First-principles data

formula & case & functional & result \\
\hline
initially clean asymmetric-dimer Si(100)-p(2×2) with F added to a coverage of 1.7 × 10¹⁴ atoms/cm² & recoil ejection of F from the surface, kick along the outward normal to the F atom, which has 1 F-Si bond to the surface and is outermost, 1.18 nm² cell at 0 K, one trajectory after a recoil of 6.785 eV & r2SCAN molecular dynamics & kinetic energy of the F along the normal (at 6.78 fs) 5.18 eV; kinetic energy of the F along the normal (at 14.93 fs) 3.32 eV; kinetic energy of the F along the normal (at 23.28 fs) 2.20 eV; kinetic energy of the F along the normal (at 35.69 fs) 1.40 eV; kinetic energy of the F along the normal (at 50.7 fs) 1.01 eV; kinetic energy of the F along the normal (at 67.66 fs) 0.84 eV \\
fluorinated α-Al2O3(0001), with 5.1 terminal F and 5.1 bridging F per nm² & recoil ejection of F from the surface, kick along the outward normal to the F atom, which has 1 F-Al bond to the surface and is outermost, 1.37 nm² cell at 0 K, one trajectory after a recoil of 8.106 eV & r2SCAN molecular dynamics & kinetic energy of the F along the normal (at 6.21 fs) 6.15 eV; kinetic energy of the F along the normal (at 13.74 fs) 3.81 eV; kinetic energy of the F along the normal (at 21.71 fs) 2.32 eV; kinetic energy of the F along the normal (at 34.32 fs) 1.27 eV; kinetic energy of the F along the normal (at 50.98 fs) 0.76 eV; kinetic energy of the F along the normal (at 68.98 fs) 0.55 eV \\
F-modified TiN(100) (11.2 F nm⁻² added to the bare surface) & recoil ejection of F from the surface, kick along the outward normal to the F atom, which has 1 F-Ti bond to the surface and is outermost, 0.71 nm² cell at 0 K, one trajectory after a recoil of 6.43 eV & r2SCAN molecular dynamics & kinetic energy of the F along the normal (at 7.01 fs) 4.71 eV; kinetic energy of the F along the normal (at 15.71 fs) 2.79 eV; kinetic energy of the F along the normal (at 25.03 fs) 1.71 eV; kinetic energy of the F along the normal (at 39.22 fs) 1.13 eV; kinetic energy of the F along the normal (at 55.82 fs) 0.89 eV \\
H-passivated Si$_{0.5}$Ge$_{0.5}$(100)-2×1 (one H on every dimer atom) after an uptake of 1.6 HF/nm² & recoil ejection of F from the surface, kick along the outward normal to the F atom, which has 1 F-Si bond to the surface and lies 0.23 Å below the highest atom, 1.22 nm² cell at 0 K, one trajectory after a recoil of 7.8 eV & r2SCAN molecular dynamics & kinetic energy of the F along the normal (at 6.25 fs) 6.41 eV; kinetic energy of the F along the normal (at 13.4 fs) 4.53 eV; kinetic energy of the F along the normal (at 20.38 fs) 3.26 eV; kinetic energy of the F along the normal (at 30.88 fs) 2.03 eV; kinetic energy of the F along the normal (at 42.88 fs) 1.38 eV; kinetic energy of the F along the normal (at 56.38 fs) 1.05 eV \\